First-principles data

Q: What does rVV10 give for C10H16N2O3Te4 (C2/c) (remark: doubtful: two programs disagree under rVV10)?
A: The hole conductivity effective mass (directional harmonic mean) is 3.768 m₀.

Q: What does PET-MAD-S 1.6 (machine-learned potential) give for Cd4SSe2Te (P4/mmm) (remark: without LO-TO splitting)?
A: The top zone-centre optical mode is 266 1/cm.